First-principles data

r²SCAN+rVV10 run on (101) surface of α-cristobalite SiO₂ with 4.9 Q³ silanols per nm², reaction O-AlMeCl* + NH3 → O-AlMe(NH2)* + HCl (co-reactant's ligand exchange; following O-H* + AlMe2Cl → O-AlMeCl* + CH4; the grafted Al is bonded to one O and one OH of the surface), simulation box cross-sectional area: 1.63 nm2 (remark: not checked against measurements; includes a rearrangement of the surface) finished: energy of adsorption of the unreacted species (exothermic taken as negative) = -1.27 eV
RPBE//r²SCAN+rVV10 run on Cl-covered Si(111), reaction SiH4(g) + Cl* → SiH3* + HCl(g) (exchange with a surface group; the two bonds swap partners) at a surface Si atom, 1.15 nm² cell (remark: not checked against measurements) finished: energy of adsorption of the unreacted species (exothermic taken as negative) = 0.06 eV, E(separated products) − E(separated reactants) = 0.76 eV, pre-desorption reaction energy E_rxn (vs. separated reactants) = 0.79 eV, energy of desorption of the volatile reaction product = -0.04 eV